isolated Cl⁰–Ni⁰ atom pair, lowest electronic state found, relative to the separate atoms; scalar-relativistic Hartree-Fock (remark: not checked against measurements); interaction potential at an internuclear distance of 0.2 Å: 9033.0 eV; interaction potential at an internuclear distance of 0.25 Å: 5640.5 eV; interaction potential at an internuclear distance of 0.3 Å: 3672.3 eV; interaction potential at an internuclear distance of 0.35 Å: 2458.6 eV; interaction potential at an internuclear distance of 0.4 Å: 1705.9 eV; interaction potential at an internuclear distance of 0.45 Å: 1228.3 eV
corundum (alumina), Cr-for-Al substitution (Cr$_\text{Al}$), neutral, 3 unpaired electrons, 1e20 defects/cm³, averaged over directions; PBEsol (partly with r2SCAN force constants) + T-matrix and Boltzmann transport (remark: the same calculation in r2SCAN missed its lab check; leaves out scattering by the defect's spin or reorientation); phonon thermal conductivity at 300 K with the defect's mass mismatch but unchanged force constants: 34.2 W/m·K; phonon thermal conductivity at 300 K with defect-induced force-constant changes but no mass difference: 35.6 W/m·K
Mo(110) (clean surface), reaction Mo(CO)6 → Mo(CO)5* + CO* at a full inhibitor layer of hexafluoroacetylacetone (enol) (bound by Hhfac → C5HO2F6* + ½ H2; 2.6 per nm²), 1.54 nm² cell; r2SCAN+rVV10 (remark: the inhibitors move aside, over an unknown barrier); transition-state Bader charge of the reacting C atom: -0.05 e
amorphous Si3N4 with 4.3 NH2 and 4.3 NH per nm², tricarbonyl(trimethylenemethane)ruthenium adsorbed on a full inhibitor layer of CF3COOH (bound by CF3COOH + NH2* → C2O2F3* + NH3; 3.4 per nm²), less one molecule per cell,, 1.16 nm² cell; transition-state theory on optB88-vdW//r2SCAN+rVV10 (remark: not checked against measurements; one patch of a glass that a learned potential made; the slab has a lower form; with estimated vibrations); Arrhenius E$_{a}$ for molecular desorption at 250 °C: 0.81 eV; base-10 logarithm of the rate constant for desorption of the intact molecule in s⁻¹ at 150 °C: 7.9; base-10 logarithm of the rate constant for desorption of the intact molecule in s⁻¹ at 250 °C: 9.8; base-10 logarithm of the rate constant for desorption of the intact molecule in s⁻¹ at 350 °C: 11.0
NiAl(110) with 4.3 F per nm² on its terrace, etch step *NiF + *F → NiF2(g) (the Ni is an adatom, and takes F from the terrace), 0.92 nm² cell; r2SCAN+rVV10 (remark: not checked against measurements; a higher saddle may lie on the way); activation energy E$_{a}$: 0.11 eV; reverse activation energy from the adsorbed products: 0.21 eV
B20 PtAl in P213; r2SCAN + Boltzmann transport (remark: this method missed its lab check); electron mean free path λ at 295 K, from the ρλ product and the phonon-limited resistivity: 16.5 nm; current-weighted electron MFP at 295 K: 19.2 nm
wurtzite GaN with Ca on 8.33% of the cation sites and Si on 8.33% of the cation sites, (0001) film at +2% biaxial strain, one quasi-random Ga40Ca4Si4N48 cell; DFT (r2SCAN) (remark: the same calculation in r2SCAN+rVV10 missed its lab check); ε$_{xx}$^∞ (x ⊥ c): 5.52; ε$_{zz}$^∞ (z ∥ c): 5.55
monoclinic hafnium oxide in P2$_{1}$/c, monoclinic, Al-for-Hf substitution adjacent to a Sn-for-Hf substitution (Al$_\text{Hf}$–Sn$_\text{Hf}$), charge -3, atom: Sn with 7 O at 2.17 to 2.71 Å, part of the defect; DFT (r2SCAN); ground-state partial charge on tin from Bader analysis: 1.50 e
an extra Cu atom in silicon-rich hydrogenated amorphous silicon nitride (SiN:H) with 13% H, mean over cells' lowest sites; DFT (r2SCAN) (remark: not checked against measurements; the glass is a bond-switching model; the guest binds to a flaw of the glass in some cells); (+1/-1) thermodynamic transition level above the valence band edge: 1.35 eV
amorphous SiO$_{2}$ film surface with an areal OH density of 4.1/nm², reaction O-H* + Hf(MeCp)2Me(OMe) → O-Hf(MeCp)2Me* + MeOH (Hf(MeCp)2Me(OMe) = methoxo(methyl)bis(methylcyclopentadienyl)hafnium) at a full inhibitor layer of butylphosphonic acid (bound by BuPO3H2 + OH* → PC4H10O3* + H2O; 3.4 per nm²), 1.45 nm² cell; r2SCAN+rVV10 (remark: a spectator ligand has slipped on or left its metal; an unconfirmed saddle; one patch of a glass that a learned potential made; the slab has a lower form); TS H···O distance, shorter reacting contact: 1.00 angstrom; larger reactive H-O separation at the transition state: 1.65 angstrom; TS Hf···O distance, shorter reacting contact: 2.13 angstrom; larger reactive Hf-O separation at the transition state: 2.56 angstrom
the gas-phase ion-pair formation e⁻ + Ti(NMe2)4 → Ti(NMe2)3⁺ + NMe2⁻ + e⁻; ωB97M-V//ωB97X-D3(BJ) (remark: not checked against measurements); thermochemical threshold at 0 K: 8.54 eV
cleavage of iodine from surface-bound SiFI3, with SiFI2 and I both staying adsorbed, on Mo3Si(110) terminated by silicon; rev-vdW-DF2 (remark: this method missed its lab check; the barrier may be too low, as DFT didn't follow the whole path); activation energy from the adsorbed reactant: 0.17 eV; apparent activation energy relative to the gas-phase reactant: -2.20 eV